Simulation summary

When the 90° partial dislocation of Shockley type in gallium monoarsenide (space group F4̄3m, #216) (Burgers vector 1/6⟨112⟩, line along ⟨110⟩, glide plane (111), core structure: glide set, with the single-period reconstruction, dipole array with cores 20 Å apart) is calculated with r²SCAN (remark: not checked against measurements), the pre-logarithmic factor of the dislocation elastic energy is 0.165 eV/Å and the excess volume per unit length, mean of the As and Ga cores is 0.1 Å³/Å.

We ran r²SCAN on the perfect screw dislocation in InP (space group F-43m) (Burgers vector 1/2⟨110⟩, line along ⟨110⟩, core structure: glide set, reconstructed with a double period, dipole array with cores 20 Å apart) (remark: not checked against measurements) and found that its pre-logarithmic factor of the dislocation elastic energy is 0.277 eV/Å and its excess volume per unit length of dislocation line is 1.7 Å³/Å.

We ran r²SCAN on the non-dissociated screw dislocation in aluminium antimonide (space group F4̄3m, #216) (Burgers vector b = 1/2⟨110⟩, ξ = ⟨110⟩, lowest-energy core configuration among those tried, dipole supercell, d_core–core = 21 Å) (remark: not checked against measurements) and found that its pre-logarithmic factor of the dislocation elastic energy is 0.290 eV/Å and its excess volume per unit length of dislocation line is 2.7 Å³/Å.

We ran r²SCAN on the Frank partial of interstitial type in BP (space group F-43m) (Burgers vector 1/3⟨111⟩, line along ⟨110⟩, fault plane (111), lowest core structure found, dipole array with cores 16 Å apart) (remark: not checked against measurements) and found that its pre-logarithmic factor of the dislocation elastic energy is 0.687 eV/Å and its excess volume per unit length, mean of the B and P cores is 2.6 Å³/Å.

When the Frank partial bounding an intrinsic stacking fault in carborundum (space group P6₃mc, #186) (4H, Burgers vector b = 1/4[0001], dislocation line ∥ ⟨11-20⟩, (0001) fault plane, most stable core found, periodic dipole array, core–core distance 16 Å) is calculated with r²SCAN (remark: not checked against measurements), the pre-logarithmic factor of the dislocation elastic energy is 0.785 eV/Å and the excess volume per unit length, mean of the C and Si cores is 1.5 Å³/Å.

When the non-dissociated screw dislocation in gallium(III) antimonide (space group F4̄3m, #216) (Burgers vector b = 1/2⟨110⟩, ξ = ⟨110⟩, lowest-energy core configuration among those tried, dipole supercell, d_core–core = 21 Å) is calculated with r²SCAN (remark: not checked against measurements), the pre-logarithmic factor of the dislocation elastic energy is 0.307 eV/Å and the excess volume per unit length of dislocation line is 3.7 Å³/Å.

We ran r²SCAN on the non-dissociated 60° dislocation in zinc(II) sulfide (space group F4̄3m, #216) (slip vector 1/2⟨110⟩ on (111), dislocation line ∥ ⟨110⟩, minimum-energy core of those found, 18 Å between the two cores of the dipole) (remark: not checked against measurements) and found that its pre-logarithmic factor of the dislocation elastic energy is 0.341 eV/Å and its excess volume per unit length, mean of the S and Zn cores is 1.5 Å³/Å.

When the non-dissociated screw dislocation in gallium monophosphide (space group F4̄3m, #216) (Burgers vector b = 1/2⟨110⟩, ξ = ⟨110⟩, lowest-energy core configuration among those tried, dipole supercell, d_core–core = 19 Å) is calculated with r²SCAN (remark: not checked against measurements), the pre-logarithmic factor of the dislocation elastic energy is 0.403 eV/Å and the excess volume per unit length of dislocation line is 2.9 Å³/Å.

We ran r²SCAN on the perfect 60° dislocation in Ge (space group Fd-3m) (Burgers vector 1/2⟨110⟩, line along ⟨110⟩, glide plane (111), core structure: shuffle set, reconstructed, split or spread over 6 Å, dipole array with cores 18 Å apart) (remark: not checked against measurements) and found that its pre-logarithmic factor of the dislocation elastic energy is 0.515 eV/Å and its excess volume per unit length of dislocation line is 1.0 Å³/Å.

When the non-dissociated screw dislocation in indium monoarsenide (space group F4̄3m, #216) (Burgers vector 1/2⟨110⟩, line along ⟨110⟩, core structure: shuffle set, in the middle of a six-membered ring, dipole array with cores 21 Å apart) is calculated with r²SCAN (remark: not checked against measurements), the pre-logarithmic factor of the dislocation elastic energy is 0.249 eV/Å and the excess volume per unit length of dislocation line is 0.5 Å³/Å.

When the 1/2⟨110⟩ 60° dislocation in Al (space group Fm-3m) (Burgers vector 1/2⟨110⟩, line along ⟨110⟩, glide plane (111), dipole array with cores 24 Å apart) is calculated with GGA-PBEsol (remark: not checked against measurements; the shear moduli aren't converged), the pre-logarithmic factor of the dislocation elastic energy is 0.177 eV/Å.

We ran r²SCAN on the 90° partial dislocation of Shockley type in boron nitride (space group F4̄3m, #216) (slip vector 1/6⟨112⟩ on (111), dislocation line ∥ ⟨110⟩, minimum-energy core of those found, 12 Å between the two cores of the dipole) (remark: not checked against measurements) and found that its pre-logarithmic factor of the dislocation elastic energy is 0.493 eV/Å and its excess volume per unit length, mean of the B and N cores is 1.4 Å³/Å.